In3PAsSb [C2221] | mBEEF | energy of formation: -0.26 eV/atom
Cs₂NaCdF₆ [#225], +1.2% biaxial strain parallel to (001) | PBEsol | volume: 17.9 Å³/atom